compound & symmetry & functional & formation energy [eV/atom] \\
\hline
Ga3Te2Se & Cm & PBE+D3(BJ) & -0.38 \\